Simulation summary

According to PET-OMat-S (machine-learned potential), MgFeIr2 (Fm-3m, No. 225) has a bulk modulus of 204 GPa.
According to mTASK, Au2AlF5 (Immm, No. 71) has a theoretical smallest direct gap of 0.904 eV.
According to DFT-r2SCAN, NiVO4 (Imma, No. 74) (+2.4% equibiaxial strain in (001)) has a largest spin moment on one atom of 0.927 μB, an energy relative to the unstrained cell of 18.01 meV/atom and a mean in-plane stress, positive in tension of 12.03 GPa.
At the EAM (force field) level, MoAg4 (I4/mmm, No. 139) shows a shear modulus (Hill average) of 31.97 GPa, a Young's modulus (Hill average) of 87.37 GPa, an elastic constant C11 of 180.3 GPa, an elastic constant C12 of 65.64 GPa, an elastic constant C13 of 93.30 GPa and an elastic constant C33 of 123.6 GPa.
According to DFT-r2SCAN, Sn7Ge5C2 (Cm) has a volume of 25 Å³/atom.
According to DFT-HSE06, Fe4InGaN2 (P-6m2, No. 187) (remark: doubtful) has an energy of formation of 0.1 eV/atom.
According to sX-LDA, Al3B2Sb5 (I-4m2, No. 119) has a theoretical band gap of 0.4 eV.
At the mBJ level, SrAuO2 (C2/m, No. 12) (-1.5% strain applied along the [010] axis) shows a theoretical band gap of 2.3 eV.